Simulation summary

We ran r2SCAN on Ba2CuGaS4 (barium copper gallium sulfide) (P2_1/m) and found that its Ga NQCC (absolute value) is 0.490 MHz and its highest nuclear quadrupole resonance frequency of gallium is 0.267 MHz.

When Zr2Ta3Ir (P63/mmc) is calculated with r2SCAN, the Ta NQCC (absolute value) is 711 MHz and the highest nuclear quadrupole resonance frequency of tantalum is 140 MHz.